Simulation summary

| compound | symmetry | case | theory | remark | result |
|---|---|---|---|---|---|
| star-C4 adsorbed on Mo(110) | - | star-C4: three bare carbon atoms around a fourth | rev-vdW-DF2 | - | shortest interfacial C–Mo bond, adsorbate C to surface Mo 2.08 Å; maximum C-C bond length within the adsorbate 1.51 Å |
| hexagonal HfNi3 | P63/mmc | crystal structure from r2SCAN | LAK | - | product of bulk resistivity and electron mean free path for current along a, with constant mean free path 62.8 ×10⁻¹⁶ Ω m²; product of bulk resistivity and electron mean free path for current along c, with constant mean free path 24.7 ×10⁻¹⁶ Ω m²; resistivity scaling figure of merit ρλ (constant-λ approximation, from orientation-averaged σ) 41.4 ×10⁻¹⁶ Ω m² |
| product complex of the gas-phase ligand exchange NbCl5 + Al(N(CH3)2)3 → Nb(N(CH3)2)Cl4 + Al(N(CH3)2)2Cl | - | singlet spin state | ωB97X-D3(BJ) | - | S_rel (298 K, 1 bar, separated reactants as zero) -176.0 J/(mol K); length of the additional Cl-Al bond between the two reactants 2.26 Å; bond order (Mayer) of the additional Cl···Al bonding interaction between the reactants 0.65; sum of Hirshfeld atomic charges Σq over the fragment from reactant 1 -0.02 e |
| amorphous SiO2 with 4.1 OH per nm² | - | reaction O-H* + HfCpCl3 → O-HfCl3* + CpH (HfCpCl3 = trichloro(cyclopentadienyl)hafnium), 1.45 nm² cell | rev-vdW-DF2//r2SCAN+rVV10 | r2SCAN+rVV10 missed its lab check on barriers; one patch of a glass that a learned potential made; the reference surface relaxed to a lower form; the slab has a lower form | apparent barrier (transition state vs. separated reactants) 0.17 eV |